DFT results

compound, symmetry, method, calculated E_gap [eV]
NbTa2TiN4, "P2/m, monoclinic", WC, 0.00